Calculated properties

According to r2SCAN with HSE06 band edges, the Se self-interstitial (Seᵢ) in La₂O₂Se (#164) has a number of unpaired electrons in the +2 charge state of 0.00, a number of unpaired electrons in the 0 charge state of 0.00, a number of unpaired electrons in the -1 charge state of 1 and a number of unpaired electrons in the -2 charge state of 0.00.
At the r2SCAN+rVV10 level, MoTaTe₄ (#31) shows a monolayer thickness excluding van der Waals radii of 4.25 Å, a layer-to-layer distance in the crystal of 6.78 Å and a shortest interlayer contact distance d_min of 3.75 Å.
According to r2SCAN, a neutral Sc vacancy (V_Sc) in Al₃N₄Sc (#8) (Sc-rich) has an energy of formation with atoms fixed at their unrelaxed positions of 9.98 eV and a total magnetic moment change ΔM of 1 μ_B.
According to r2SCAN with HSE06 band edges, a Ge vacancy (V_Ge) in GeS₄Si (#82) (remark: further charges may be stable) has a (2+/0) level relative to the valence band maximum of 1.03 eV, a (2+/0) level's depth below the conduction band minimum of 2.55 eV, a (0/2-) level relative to the valence band maximum of 2.51 eV and a (0/2-) level's depth below the conduction band minimum of 1.07 eV.